First-principles data

We ran LAK on r2SCAN geometries on SrTiO3 in the cubic Pm-3m structure with 3.7% of the Ti atoms replaced by Sb (6.2×10²⁰ cm⁻³) (non-SOC calculation, ordered array of neutral impurities, host at its undoped r2SCAN lattice constants) (remark: the same calculation in HSE06 missed its lab check; forms that distort the whole host were lower) and found that its optical effective mass (undoped host with as many electrons in rigid bands) is 0.748 m_e and its unscreened plasma energy (undoped host with as many electrons in rigid bands) is 1.07 eV.